Compound  Space group  System  Functional  Remark  Result
Ta3Nb3CN5  Cm, monoclinic  biaxially strained by -0.8% in the (001) plane  MACE-MPA-0 (machine-learned potential)  -  volume 11 Å³ per atom
TaNbMo  P3m1, trigonal  -  MACE-MPA-0 (machine-learned potential)  -  formation energy -0.1 eV per atom
8H-silicon carbide  -  biaxially strained by +1% in the (0001) plane  GFN1-xTB (tight binding)  -  energy relative to the unstrained cell 3.404 meV/atom; mean in-plane stress, positive in tension 4.762 GPa
Al4PAs3  Pmm2  on the lattice of Ga4PAs3  PBEsol  -  calculated smallest direct gap 1.265 eV
WSiC2  R3m, rhombohedral  -  PBEsol  -  resistivity times mean free path, ρλ (in the basal plane) 13.23 10⁻¹⁶ Ω m²; resistivity times mean free path, ρλ (along c) 23.15 10⁻¹⁶ Ω m²
4H-germanium  -  biaxially strained by -1.5% in the (10-10) plane  PET-MAD-S 1.6 (machine-learned potential)  -  lowest optical phonon at the zone centre (negative if imaginary) 47.74 cm⁻¹
InGa2Al2P5  R3m, rhombohedral  -  PBEsol  doubtful  mean electron effective mass 0.36 electron masses
Pb2Mo3C3Sn2  P3m1, trigonal  -  vdW-DF-cx  -  volume 19 Å³ per atom
Pb3MgO4  P4/mmm, tetragonal  -  PBE  doubtful: it includes the strain energy of another functional's geometry  formation energy -1.2 eV per atom
Hf5N5O2  C2/m, monoclinic  -  r²SCAN  -  density of states within about 0.4 eV of the Fermi level 0.105 states/eV per atom
AgCu4NiSn2  R3m, rhombohedral  under 8 GPa  PET-OMat-S (machine-learned potential)  -  volume 14 Å³ per atom
NaBaCeAsO6  F-43m, cubic  -4.5% (001) biaxial strain, out-of-plane dimension fixed  PBE+D3  -  calculated smallest direct gap 2.256 eV